Computed values

Na₂LiNb₃Rh₃In₃ [No. 44] by HSE06 => volume 16 Å³ per atom